compound	space group	case	method	remark	result
(001)-oriented scheelite-type strontium molybdate surface	-	6.1-Å-thick slab	PBE	-	conduction band minimum below the vacuum level 3.3 eV
InAl6P7	No. 8	neutral In-on-Al antisite defect (site 4 of 6), 42-atom supercell, referenced to the pure elements	PBE	doubtful: it includes the strain energy of another functional's geometry	energy of formation 1.0 eV
Hf2TiCo3Ge2Si	No. 6	-	PBEsol	-	average distance d_avg from Ti to the 15 nearest atoms 2.883 angstrom; average distance d_avg from Hf to the 15 nearest atoms 2.907 angstrom
K	Im-3m	-	PBE	-	DOS near EF (about ±0.2 eV) 0.744 states/eV per atom; mean carrier speed at the Fermi energy 8.272 10⁵ m/s
KI (potassium iodide)	No. 71	Te incorporated on the I sublattice, biaxial ε∥ = -2.25% on (110), doping level 1/16	PBEsol	doubtful	maximum local spin moment 0.338 μ_B
In2GaAl3As6	No. 12	neutral Al-site vacancy (site 2 of 2), supercell of 36 atoms	LDA	-	DOS near EF (about ±0.4 eV) 0.305 states/eV per atom
LaZnSbO	-	(100) film, about 8 Å thick (on the ordered crystal's own axes), with Bi for the outermost Sb	PBEsol	-	average nearest-neighbour interatomic distance 2.457 angstrom; vertical height h between the lowest and highest atoms 7.079 angstrom; distance from a substituted site to the nearest host atom in the film 2.632 angstrom
(100)-oriented CoPtSi2 surface	No. 31	8.6-Å-thick slab	PBEsol	-	work function φ 4.9 eV
(110)-oriented WGeSi surface	No. 107	6.9-Å-thick slab	PBEsol	-	work function φ 4.4 eV
ZrWS2Se2	No. 156	Cl incorporated on the S sublattice (next to 3 Zr), dopant: Cl, 12.5%	optB88-vdW	doubtful	DOS near EF (about ±0.4 eV) 0.298 states/eV per atom
Co3NiSi8	No. 221	Ge incorporated on the Si sublattice, substitution level 1/16	r²SCAN	doubtful: it includes the strain energy of another functional's geometry	ΔE_sub 0.7 eV
VS2	P-3m1	sheet, 1 layer	LDA	-	work function φ 5.7 eV